When LaPd₉Cu₃ (C2/m, monoclinic) is calculated with r2SCAN, the ħω_p is 3.28 eV, the Fermi velocity vF (rms) is 3.05 ×10⁵ m/s, the product of resistivity and mean free path is 15.8 ×10⁻¹⁶ Ω m², the minimum plasma frequency is 2.98 eV, the Drude plasma energy (maximum over directions) is 3.55 eV and the ρ0λ along the best axis is 14.0 ×10⁻¹⁶ Ω m². We ran r2SCAN on Au₂AgAl (I4/mmm, tetragonal) and found that its ħω_p is 8.89 eV, its Fermi velocity vF (rms) is 14.2 ×10⁵ m/s, its product of resistivity and mean free path is 8.86 ×10⁻¹⁶ Ω m², its minimum plasma frequency is 8.85 eV, its Drude plasma energy (maximum over directions) is 8.97 eV and its ρ0λ along the best axis is 8.66 ×10⁻¹⁶ Ω m². We ran r2SCAN+rVV10 on TaSe2S (Cmcm) and found that its ħω_p is 3.90 eV, its Fermi velocity vF (rms) is 5.76 ×10⁵ m/s, its product of resistivity and mean free path is 19.5 ×10⁻¹⁶ Ω m², its minimum plasma frequency is 1.24 eV, its Drude plasma energy (maximum over directions) is 5.04 eV and its ρ0λ along the best axis is 11.3 ×10⁻¹⁶ Ω m². When Rb₂Pu₂Br₇ (Cmmm, orthorhombic) is calculated with r2SCAN+U, the ħω_p is 0.28 eV, the Fermi velocity vF (rms) is 0.35 ×10⁵ m/s, the product of resistivity and mean free path is 234 ×10⁻¹⁶ Ω m², the minimum plasma frequency is 0.04 eV, the Drude plasma energy (maximum over directions) is 0.45 eV and the ρ0λ along the best axis is 107 ×10⁻¹⁶ Ω m².